First-principles data

With DFT-LDA, we obtain for ordered In0.5Ga0.5S (P4/mmm, tetragonal) a C33 of 132.7 GPa, a C44 of 23.56 GPa, a Poisson's ratio from the Hill-averaged bulk and shear moduli of 0.334, a polycrystalline longitudinal elastic wave velocity vl of 4.634 km/s, an aggregate shear-wave velocity VS of 2.313 km/s and a Debye temperature from elastic wave velocities of 288.1 K. With GGA-PBE, we obtain for Nb2Zr2N3 (I4/mmm, tetragonal) (+1.2% uniaxial strain along [110]) a density of states within about 0.2 eV of the Fermi energy of 0.477 states/eV per atom, an E_strained − E_unstrained of 1.725 meV atom⁻¹ and a uniaxial stress (tension positive) of 3.571 GPa. With GGA-PBE, we obtain for RuPb2TaO6 (Fm-3m) a volumetric mass density of 10.05 g/cm^3, a nearest-neighbor distance averaged over all atoms of 2.174 Å, a unit-cell parameter a of 8.061 Å and a mean Ru-site bond distance (CN = 6) of 2.029 Å. With HSE, we obtain for a sheet of NbMo2ReS8 (+2% biaxial strain in its plane) a computed smallest valence-to-conduction band gap at the same k-point of 1.550 eV.